When trigonal ScGeTe3 (P-31m) is calculated with SCAN+rVV10, the calculated minimum direct band gap is 1.055 eV.

We ran HSE06 on monoclinic GaAl3As3Sb (Cm) and found that its calculated minimum direct band gap is 1.716 eV.

We ran MS0 on NaLiSn2Br6 (R3) (on the lattice of NaLiSn2Cl6) and found that its calculated minimum direct band gap is 2.828 eV.

When monoclinic K2CaIBr3 (Cm) (+2% uniaxial strain along [010]) is calculated with DD-RSH-CAM, the calculated minimum direct band gap is 6.264 eV.